Computed values

| Crystal | Symmetry | System | Functional | Result |
|---|---|---|---|---|
| zinc-blende MgSe | F-43m | biaxial ε∥ = +1.5%, (111) plane | r2SCAN | lowest optical phonon at the zone centre (negative if imaginary) 265.3 cm⁻¹; mean lattice thermal conductivity at 300 K 27.12 W/(m K); lattice thermal conductivity across the c axis at 300 K 27.51 W/(m K); lattice thermal conductivity along the c axis at 300 K 26.35 W/(m K); mean lattice thermal conductivity at 300 K with a single isotope of each element 30.29 W/(m K) |
| Au3N | Pm-3m | - | rev-vdW-DF2 | lowest optical phonon at the zone centre (negative if imaginary) -30.83 cm⁻¹ |
| Cu2Al3 | P-3m1 | +2% [11-20] uniaxial strain | EAM (force field) | lowest optical phonon at the zone centre (negative if imaginary) 176.3 cm⁻¹ |
| Sr2PdPtBi2 | Pc | - | PBEsol | lowest optical phonon at the zone centre (negative if imaginary) 26.88 cm⁻¹ |
| TaRuIrAl | Pmmm | - | MACE-MPA-0 (machine-learned potential) | lowest optical phonon at the zone centre (negative if imaginary) 83.98 cm⁻¹ |
| AgHg2BS4 | I-4 | - | PBEsol | lowest optical phonon at the zone centre (negative if imaginary) 22.96 cm⁻¹ |
| PbO | Pnma | under 3 GPa | r²SCAN+rVV10 | lowest optical phonon at the zone centre (negative if imaginary) 20.43 cm⁻¹ |
| CoPd | P4/mmm | - | r2SCAN | lowest optical phonon at the zone centre (negative if imaginary) 160.1 cm⁻¹ |